r²SCAN run on Nb2Rh2In [P4/mbm] finished: elastic shear modulus = 62.1 GPa, elastic modulus = 168 GPa, ν = 0.35, ρ_calc = 9.82 g cm⁻³, bulk modulus (K) = 192 GPa, universal anisotropy factor A_U = 0.31
r²SCAN run on BiIrS2 [R-3m, rhombohedral] finished: elastic shear modulus = 26.3 GPa, elastic modulus = 72.2 GPa, ν = 0.38, ρ_calc = 8.71 g cm⁻³, bulk modulus (K) = 96.8 GPa, universal anisotropy factor A_U = 5.5
r²SCAN+rVV10 run on Bi2CuF12 [P-1, triclinic] finished: elastic shear modulus = 17.5 GPa, elastic modulus = 43.8 GPa, ν = 0.25, ρ_calc = 5.93 g cm⁻³, bulk modulus (K) = 28.2 GPa, universal anisotropy factor A_U = 0.90
r²SCAN run on Na2O8Si3Zn [P2_1, monoclinic] finished: elastic shear modulus = 33.6 GPa, elastic modulus = 82.8 GPa, ν = 0.23, ρ_calc = 3.04 g cm⁻³, bulk modulus (K) = 50.2 GPa, universal anisotropy factor A_U = 0.70 [observed: density 2.94 g/cm³ (monoclinic, single crystal)]
r²SCAN run on AgMg8Pd2 [C2/m, monoclinic] finished: elastic shear modulus = 24.9 GPa, elastic modulus = 65.5 GPa, ν = 0.31, ρ_calc = 4.13 g cm⁻³, bulk modulus (K) = 57.8 GPa, universal anisotropy factor A_U = 3.7
r²SCAN run on ZrRhGa [P-62m] finished: elastic shear modulus = 47.3 GPa, elastic modulus = 129 GPa, ν = 0.37, ρ_calc = 8.65 g cm⁻³, bulk modulus (K) = 155 GPa, universal anisotropy factor A_U = 2.6
r²SCAN run on Al4Mn [Cm, monoclinic] finished: elastic shear modulus = 67.6 GPa, elastic modulus = 163 GPa, ν = 0.21, ρ_calc = 3.68 g cm⁻³, bulk modulus (K) = 92.4 GPa, universal anisotropy factor A_U = 0.18 [observed: Al4Mn (phase not stated): density 3.624 g/cm³ (X-ray)]
r²SCAN run on PdPt5Zn6 [P2/m, monoclinic] finished: elastic shear modulus = 71.2 GPa, elastic modulus = 190 GPa, ν = 0.33, ρ_calc = 14.5 g cm⁻³, bulk modulus (K) = 191 GPa, universal anisotropy factor A_U = 0.61
r²SCAN run on La3Y2Pd2 [C2/m] finished: elastic shear modulus = 18.2 GPa, elastic modulus = 47.5 GPa, ν = 0.31, ρ_calc = 6.43 g cm⁻³, bulk modulus (K) = 39.0 GPa, universal anisotropy factor A_U = 0.73
r²SCAN run on Ge2PdRuY [I-4m2, tetragonal] finished: elastic shear modulus = 68.1 GPa, elastic modulus = 176 GPa, ν = 0.29, ρ_calc = 8.30 g cm⁻³, bulk modulus (K) = 139 GPa, universal anisotropy factor A_U = 0.20
r²SCAN run on LiAgV2O4F4 [P2/c] finished: elastic shear modulus = 27.4 GPa, elastic modulus = 72.1 GPa, ν = 0.32, ρ_calc = 4.33 g cm⁻³, bulk modulus (K) = 62.7 GPa, universal anisotropy factor A_U = 0.77
r²SCAN run on As4Ca3Cu2Fe2 [P2/c, monoclinic] finished: elastic shear modulus = 44.4 GPa, elastic modulus = 110 GPa, ν = 0.24, ρ_calc = 5.02 g cm⁻³, bulk modulus (K) = 69.8 GPa, universal anisotropy factor A_U = 0.15